Computed values

NaAgTa₂O₆ (R3)
functional: an optimally tuned hybrid with spin-orbit coupling
computed bandgap: 4.85 eV